Relaxed structures from a DFT study of interstitial Co in Ga3AlAs4 (P-43m)

They can include metastable forms and reference structures, such as a clean host or a free molecule. Learned potentials proposed many of the starting structures, and made any amorphous part.

A periodic cell (Al6As24CoGa18, charge +1, net moment 2 μB), relaxed in DD-RSH-CAM:
49
Lattice="-5.6712 -5.6712 5.6712 -5.6712 5.6712 5.6712 -5.6712 0 -11.3425" pbc="T T T"
As -7.085 1.416 -7.082
Ga -8.584 -2.767 -5.747
Al -5.674 0.012 -5.666
Ga -8.518 2.842 -5.684
As -9.925 -4.264 -4.264
As -7.082 -1.424 -4.262
As -9.924 1.416 -4.26
As -4.257 1.417 -4.256
As -12.751 4.257 -4.252
Ga -11.353 -2.842 -2.844
Ga -5.593 -2.765 -2.765
Ga -8.501 0.006 -2.846
Ga -2.814 0.016 -2.846
Ga -11.349 2.825 -2.842
As -9.888 -1.455 -1.457
As -4.207 -1.367 -1.368
As -12.763 1.402 -1.403
As -7.084 1.415 -1.425
As -9.967 4.216 -1.374
Al -11.279 -0.062 -0.065
Ga -8.499 -2.846 0
Al -5.681 0.016 0.01
Ga -8.494 2.827 0.003
As -12.751 -1.404 1.406
As -7.091 -1.414 1.404
Co -12.752 1.423 1.41
As -9.936 1.404 1.414
As -4.257 1.419 1.412
As -7.083 4.257 1.408
Ga -11.33 -2.828 2.843
Ga -5.687 -2.848 2.817
Ga -8.511 -0.019 2.845
Ga -2.826 0.015 2.821
Ga -5.677 2.829 2.827
Ga -14.242 -0.068 2.896
As -4.306 -1.366 4.21
As -12.745 1.406 4.247
As -7.092 1.414 4.247
As -7.077 -4.255 4.264
As -9.92 -1.423 4.262
As -4.267 4.247 4.251
Ga -8.501 -2.842 5.675
Al -11.327 -0.014 5.667
Al -5.691 0.017 5.68
Ga -8.49 2.82 5.686
Al -5.668 5.656 5.66
As -7.086 -1.414 7.087
As -9.928 1.409 7.085
Ga -8.525 -0.019 8.509

A periodic cell (Al6As24CoGa18, net moment 1 μB), relaxed in DD-RSH-CAM:
49
Lattice="-5.6712 -5.6712 5.6712 -5.6712 5.6712 5.6712 -5.6712 0 -11.3425" pbc="T T T"
As -7.098 1.397 -7.127
Ga -8.527 -2.832 -5.742
Al -5.615 0.041 -5.742
Ga -8.5 2.831 -5.726
As -7.047 -1.386 -4.401
As -9.905 -4.237 -4.259
As -9.98 1.458 -4.325
As -4.277 1.371 -4.215
Ga -11.39 -2.845 -2.878
Ga -8.53 0.118 -2.939
Ga -11.368 2.849 -2.861
Ga -2.799 -0.028 -2.84
Co -7.904 -2.207 -2.239
As -7.08 1.424 -1.45
As -10.016 -1.414 -1.405
As -4.23 -1.425 -1.426
As -12.762 1.417 -1.447
As -9.924 4.244 -1.449
Al -5.679 -0.02 -0.05
Al -16.986 0.013 -0.018
Al -11.364 0.052 0.004
Ga -8.488 2.853 -0.034
Ga -8.536 -2.885 0.12
As -12.75 -1.423 1.362
As -7.058 -1.427 1.399
As -1.401 -1.389 1.386
As -9.867 1.379 1.372
As -4.273 1.404 1.371
As -7.066 4.266 1.377
Ga -5.653 -2.854 2.816
Ga -11.345 -2.802 2.818
Ga -14.17 -0.047 2.794
Ga -8.476 -0.028 2.821
Ga -2.851 0.002 2.791
Ga -11.226 2.823 2.76
Ga -5.661 2.835 2.802
As -7.06 -4.267 4.235
As -9.906 -1.42 4.231
As -4.271 -1.399 4.223
As -7.078 1.422 4.222
As -12.73 1.315 4.26
Ga -8.506 -2.869 5.632
Al -5.69 0 5.631
Al -11.263 -0.019 5.682
Ga -8.472 2.834 5.652
As -7.098 -1.424 7.034
As -9.89 1.426 7.07
Ga -8.494 -0.012 8.478
As -9.922 -1.413 9.897

A periodic cell (Al6As24CoGa18, charge -1), relaxed in DD-RSH-CAM with forces of up to 0.24 eV/Å left:
49
Lattice="-5.6712 -5.6712 5.6712 -5.6712 5.6712 5.6712 -5.6712 0 -11.3425" pbc="T T T"
As -9.929 -1.403 -7.082
As -7.079 1.405 -7.103
Ga -8.495 -2.814 -5.678
Al -5.654 0.029 -5.677
Ga -8.512 2.777 -5.693
As -7.062 -1.402 -4.272
As -10.071 -4.218 -4.209
As -9.92 1.397 -4.248
Ga -11.297 2.871 -2.869
Ga -11.369 -2.754 -2.764
Ga -8.481 0.003 -2.829
Ga -2.833 -0.03 -2.845
As -12.708 1.395 -1.509
As -15.58 -1.378 -1.384
As -9.888 -1.405 -1.377
As -4.275 -1.409 -1.432
As -7.062 1.423 -1.415
As -9.926 4.244 -1.391
Ga -8.476 -2.848 0.014
Al -11.323 0.002 0.018
Al -5.648 0.005 0
Al -0.046 0.008 -0.007
Ga -8.481 2.839 0.005
Co -13.742 0.484 0.544
As -9.893 -4.27 1.406
As -12.717 -1.553 1.428
As -7.076 -1.382 1.413
As -9.907 1.415 1.405
As -4.237 1.408 1.412
As -7.06 4.256 1.414
Ga -5.684 -2.796 2.842
Ga -8.48 0.022 2.836
Ga -2.825 -0.016 2.826
Ga -11.349 2.811 2.813
Ga -5.641 2.848 2.845
Ga -11.252 -2.866 2.876
Ga -14.193 0.012 2.907
As -7.098 -4.251 4.233
As -9.895 -1.383 4.275
As -12.744 1.415 4.272
As -7.068 1.427 4.267
Ga -8.515 2.857 5.648
Ga -8.489 -2.834 5.675
Al -11.338 0.004 5.678
Al -5.669 0.006 5.67
As -7.088 -1.391 7.081
As -9.954 1.457 7.074
As -7.094 4.245 7.069
Ga -8.536 0.024 8.451

A periodic cell (Al6As24CoGa18, charge -1, net moment 2 μB), relaxed in DD-RSH-CAM with forces of up to 0.18 eV/Å left:
49
Lattice="-5.6712 -5.6712 5.6712 -5.6712 5.6712 5.6712 -5.6712 0 -11.3425" pbc="T T T"
Ga -8.475 -0.004 -8.486
As -9.932 -1.377 -7.075
As -7.051 1.425 -7.075
Al -11.332 -5.653 -5.658
Ga -8.492 -2.785 -5.67
Al -11.333 0.021 -5.651
Al -5.655 0.01 -5.665
Ga -8.487 2.839 -5.664
As -9.966 -4.197 -4.18
As -7.061 -1.401 -4.239
As -9.903 1.422 -4.242
As -4.201 1.381 -4.246
Ga -11.255 2.952 -2.874
Ga -11.379 -2.701 -2.771
Ga -8.498 -0.003 -2.822
Ga -2.775 0.001 -2.816
Ga -5.592 2.712 -2.77
As -12.697 1.491 -1.473
As -7.047 -4.227 -1.392
As -9.915 -1.378 -1.359
As -4.229 -1.397 -1.407
As -7.076 1.388 -1.376
As -9.879 4.304 -1.397
Ga -8.49 -2.843 0.017
Al -11.354 0.026 0.018
Al -5.648 0.002 0.019
Co -14.155 0.071 0.015
Ga -8.491 2.827 0.003
As -7.08 -1.402 1.42
As -1.404 -1.387 1.402
As -9.928 1.44 1.424
As -4.223 1.391 1.413
As -7.059 4.239 1.409
As -12.668 -1.463 1.489
Ga -5.672 -2.8 2.845
Ga -8.518 0.007 2.834
Ga -5.702 2.754 2.792
Ga -14.126 0.031 2.854
Ga -11.308 2.849 2.854
As -4.295 4.233 4.23
As -7.054 -4.228 4.274
As -9.921 -1.432 4.27
As -7.103 1.4 4.272
Ga -8.499 -2.829 5.685
Al -11.326 0.003 5.681
Ga -8.5 2.847 5.672
As -7.101 -1.362 7.091
As -9.945 1.453 7.085
Ga -8.522 0.036 8.483

A periodic cell (Al6As24CoGa18, charge +3, net moment 4 μB), relaxed in DD-RSH-CAM with forces of up to 0.13 eV/Å left:
49
Lattice="-5.6712 -5.6712 5.6712 -5.6712 5.6712 5.6712 -5.6712 0 -11.3425" pbc="T T T"
As -7.141 1.384 -7.086
Ga -8.531 -2.852 -5.781
Al -5.62 0.044 -5.74
Ga -8.545 2.824 -5.692
As -9.992 -4.293 -4.299
As -7.044 -1.393 -4.303
As -9.959 1.414 -4.286
As -4.268 1.393 -4.242
Ga -8.516 0.079 -2.85
Ga -11.36 2.817 -2.859
Ga -11.483 -2.854 -2.85
Co -8.515 -2.833 -2.84
Ga -2.827 -0.023 -2.844
Ga -5.675 2.819 -2.84
As -12.769 1.396 -1.454
As -9.998 -1.392 -1.395
As -4.237 -1.404 -1.402
As -7.077 1.418 -1.414
As -9.944 4.221 -1.42
Al -11.416 0.047 0.045
Al -5.678 -0.02 -0.008
Ga -8.49 2.825 -0.006
Ga -8.511 -2.853 0.081
As -12.762 -1.452 1.392
As -7.078 -1.413 1.411
As -1.436 -1.425 1.414
As -9.893 1.385 1.389
As -4.277 1.409 1.401
As -7.091 4.253 1.406
Ga -5.68 -2.857 2.823
Ga -14.189 -0.099 2.82
Ga -8.493 -0.026 2.838
Ga -2.871 -0.025 2.806
Ga -11.225 2.82 2.817
Ga -5.682 2.813 2.822
As -7.107 -4.246 4.232
As -9.928 -1.423 4.233
As -4.286 -1.409 4.231
As -7.087 1.407 4.242
As -4.276 4.254 4.241
As -12.713 1.375 4.275
Al -5.76 5.608 5.6
Ga -8.536 -2.872 5.652
Al -11.274 -0.064 5.721
Al -5.689 -0.019 5.651
Ga -8.5 2.799 5.656
As -7.13 -1.403 7.047
As -9.925 1.429 7.085
Ga -8.538 -0.024 8.492

A periodic cell (Al6As24CoGa18, charge +2, net moment 3 μB), relaxed in DD-RSH-CAM:
49
Lattice="-5.6712 -5.6712 5.6712 -5.6712 5.6712 5.6712 -5.6712 0 -11.3425" pbc="T T T"
As -7.087 1.385 -7.088
Ga -8.51 -2.752 -5.671
Al -5.667 0.004 -5.66
Ga -8.513 2.764 -5.67
As -9.929 1.381 -4.25
As -9.98 -4.223 -4.221
As -7.058 -1.415 -4.249
Ga -11.261 2.911 -2.908
Ga -11.424 -2.765 -2.764
Ga -8.479 -0.006 -2.839
Ga -2.842 -0.012 -2.831
Ga -5.567 2.754 -2.761
As -12.702 1.446 -1.451
As -9.888 -1.428 -1.426
As -4.257 -1.411 -1.413
As -7.086 1.408 -1.412
As -9.921 4.257 -1.389
Ga -8.484 -2.838 0.007
Co -14.178 0.006 0.015
Al -11.243 0.004 -0.007
Al -5.67 -0.007 -0.005
Al -0.097 0 -0.011
Ga -8.488 2.83 0.002
As -9.904 -4.268 1.395
As -12.692 -1.448 1.443
As -7.077 -1.412 1.407
As -1.45 -1.422 1.423
As -9.902 1.426 1.425
As -4.25 1.406 1.401
As -7.093 4.277 1.403
Ga -5.686 -2.836 2.825
Ga -8.49 -0.008 2.822
Ga -2.86 -0.001 2.836
Ga -11.318 2.836 2.836
Ga -5.76 2.756 2.752
Ga -14.152 0.001 2.918
As -7.108 -4.242 4.237
As -4.279 -1.412 4.242
As -4.316 4.228 4.226
As -9.911 -1.391 4.26
As -12.727 1.433 4.264
As -7.099 1.406 4.27
Ga -8.522 -2.841 5.66
Al -11.338 -0.003 5.67
Al -5.675 0.001 5.658
Ga -8.522 2.834 5.658
As -7.09 -1.419 7.057
As -9.945 1.429 7.075
Ga -8.513 0.008 8.426

A periodic cell (Al6As24CoGa18, charge +4, net moment 5 μB), relaxed in DD-RSH-CAM with forces of up to 0.10 eV/Å left:
49
Lattice="-5.6712 -5.6712 5.6712 -5.6712 5.6712 5.6712 -5.6712 0 -11.3425" pbc="T T T"
As -7.079 1.386 -7.096
Ga -8.503 -2.763 -5.674
Al -5.672 -0.009 -5.663
Ga -8.503 2.743 -5.674
As -9.927 1.385 -4.252
As -9.982 -4.225 -4.22
As -7.074 -1.401 -4.247
Ga -11.266 2.887 -2.912
Ga -11.409 -2.783 -2.766
Ga -5.666 -2.831 -2.839
Ga -8.485 -0.008 -2.831
Ga -2.843 -0.004 -2.839
Ga -5.577 2.769 -2.763
As -12.695 1.447 -1.451
As -7.072 -4.239 -1.415
As -9.892 -1.426 -1.424
As -4.265 -1.404 -1.414
As -7.093 1.417 -1.414
As -9.939 4.253 -1.396
Ga -8.479 -2.838 0.015
Co -14.172 0.019 0
Al -11.242 -0.012 0.004
Al -5.668 0.01 -0.003
Al -0.093 -0.009 -0.005
Ga -8.495 2.833 -0.006
As -9.918 -4.259 1.39
As -12.706 -1.453 1.445
As -7.075 -1.403 1.41
As -1.445 -1.43 1.422
As -9.91 1.435 1.43
As -4.245 1.417 1.411
As -7.101 4.279 1.396
Ga -5.671 -2.829 2.829
Ga -8.493 -0.005 2.829
Ga -2.851 -0.009 2.826
Ga -5.757 2.77 2.756
Ga -14.166 -0.012 2.92
As -7.1 -4.239 4.237
As -4.265 -1.401 4.244
As -4.303 4.219 4.225
As -9.91 -1.393 4.274
As -7.09 1.41 4.277
Ga -8.528 2.83 5.647
Ga -8.51 -2.84 5.669
Al -11.34 0.012 5.666
Al -5.667 -0.01 5.662
As -7.073 -1.42 7.068
As -9.939 1.431 7.083
Ga -8.514 -0.011 8.419

A periodic cell (Al6As24CoGa18, atomic moments summing to 1.1 μB), relaxed in r2SCAN with forces of up to 0.13 eV/Å left:
49
Lattice="-5.6712 -5.6712 5.6712 -5.6712 5.6712 5.6712 -5.6712 0 -11.3425" pbc="T T T"
As -7.116 1.422 -7.097
Ga -8.551 -2.82 -5.73
Al -5.681 0.009 -5.697
Ga -8.531 2.832 -5.68
As -10.038 -4.261 -4.276
As -7.102 -1.341 -4.261
As -9.956 1.433 -4.26
As -4.283 1.418 -4.256
Co -7.884 -3.523 -3.479
Ga -11.396 -2.822 -2.845
Ga -8.535 0.033 -2.835
Ga -2.853 0.014 -2.846
Ga -11.376 2.842 -2.846
Ga -5.698 2.827 -2.836
As -9.931 -1.426 -1.431
As -4.267 -1.393 -1.416
As -12.783 1.415 -1.435
As -7.107 1.42 -1.41
As -9.946 4.24 -1.413
As -7.092 -4.26 -1.332
Ga -8.522 -2.825 0.034
Al -11.357 0.001 -0.012
Al -5.697 0.007 -0.001
Ga -8.511 2.838 0.008
As -12.768 -1.435 1.398
As -7.1 -1.397 1.426
As -1.451 -1.421 1.411
As -9.931 1.415 1.411
As -4.287 1.428 1.413
As -7.107 4.259 1.424
Ga -5.7 -2.837 2.827
Ga -14.215 -0.069 2.84
Ga -8.52 0.011 2.841
Ga -2.857 0.009 2.819
Ga -5.709 2.832 2.836
Ga -11.308 2.851 2.852
As -7.112 -4.251 4.245
As -9.939 -1.425 4.236
As -4.285 -1.4 4.239
As -4.271 4.242 4.237
As -7.119 1.423 4.266
Al -5.699 5.64 5.637
Ga -8.531 -2.839 5.661
Al -11.338 -0.031 5.665
Al -5.697 0.007 5.672
Ga -8.546 2.837 5.673
As -7.122 -1.402 7.069
As -9.955 1.415 7.086
Ga -8.536 0.004 8.496
